Simulation summary

At the vdW-DF level, AlGa4InAs6 (No. 25) (on the lattice of InGa4AlP6) shows a calculated direct band gap of 1.431 eV.

At the mBEEF level, C26H8Br2F14N2O4 (No. 2) shows a calculated direct band gap of 2.071 eV.

According to LAK, Sn4LiKBr10 (No. 97) has a calculated direct band gap of 2.954 eV.

According to DFT-LDA, InGa4P4Sb (Imm2) (-1% biaxial strain in the (001) plane) (remark: doubtful: the gap is so narrow that the bands may be crossed or inverted) has a calculated direct band gap of 0.068 eV.

At the PBE0 level, Bi2ZnK2Cs2 (No. 166) shows a calculated direct band gap of 1.933 eV.

At the DSH level, NbSbO5 (No. 129) shows a calculated direct band gap of 5.322 eV.

At the HSE level, Al5In2P5Sb2 (No. 160) (+1.5% uniaxial strain along [11-20]) shows a calculated direct band gap of 1.077 eV, a ΔE vs. the undeformed cell of 1.723 meV/atom and a σ_uniaxial (tensile > 0) of 1.534 GPa.

According to M06-SX, VNbZnO6 (No. 8) has a calculated direct band gap of 4.678 eV.

At the rVV10 level, C4Cl4S3 (No. 2) shows a calculated direct band gap of 1.575 eV.

At the HSE06+D3 level, C12H14N4O2 (P21/c) (at 1.5 GPa) shows a calculated direct band gap of 4.260 eV and a directional harmonic mean hole mass ⟨1/mh*⟩⁻¹ of 5.980 mₑ.

At the r²SCAN+D3(BJ) level, C6H7N3O3 (No. 14) (+1.6% biaxial strain in the (001) plane, other dimensions held) shows a calculated direct band gap of 3.419 eV.

At the MN12-SX level, C4H5N3O2 (No. 1) (at 2 GPa) shows a calculated direct band gap of 3.235 eV and a directional harmonic mean hole mass ⟨1/mh*⟩⁻¹ of 1.582 mₑ.

At the r²SCAN level, alpha-Zn3P2 (P42/nmc) (at 20 GPa) shows a calculated direct band gap of 0.503 eV. Measurements on Zn3P2 (P42/nmc) at ambient pressure find a band gap of 1.5 eV (300 K, direct).

At the HSE level, ZrAu2K2Te4 (No. 21) shows a calculated direct band gap of 1.521 eV and a median optical transition energy of 4.280 eV.

According to HSE06+D3(BJ), C20H19NO4 (P-1) (-1.2% biaxial strain in the (010) plane) has a calculated direct band gap of 2.716 eV.

According to HSE, In2NaAgTe4 (No. 121) has a calculated direct band gap of 1.046 eV and a median optical transition energy of 4.615 eV.